First-principles data

Al$_{3}$As$_{2}$Sb [I-4m2] / PBEsol / V/N 24.9 Å³/atom
Ba$_{2}$ScBiO$_{6}$ [R-3] / SevenNet-0 (machine-learned potential) / enthalpy of formation -2.47 eV atom⁻¹
InCu$_{2}$PSe$_{4}$ [I-42m] / vdW-DF-cx / lowest optical phonon frequency at Γ (imaginary shown as negative) 17.26 cm-1
Lu$_{3}$ScHf$_{2}$C$_{4}$ [C2] / PET-MAD-S 1.6 (machine-learned potential) / enthalpy of formation -0.67 eV atom⁻¹
Mn$_{2}$SiMoC$_{4}$ [P3m1] / PET-OMat-S (machine-learned potential) / lowest optical phonon frequency at Γ (imaginary shown as negative) 61.38 cm-1
PbN3Cl [P21/m] / MACE-MPA-0 (machine-learned potential) / enthalpy of formation -0.15 eV atom⁻¹
Pd$_{3}$InCu$_{2}$ [P-3m1] / PBEsol / average DOS within approximately ±0.2 eV of the Fermi level 0.536 states/eV per atom / arithmetic mean of the Voigt and Reuss shear moduli 46.09 GPa / E$_{VRH}$ 125.7 GPa / stiffness matrix element C11 199.6 GPa / stiffness matrix element C12 109.2 GPa / stiffness matrix element C13 129.9 GPa
SrClI [P4/nmm] / HSE06 / theoretical minimum direct band gap 4.968 eV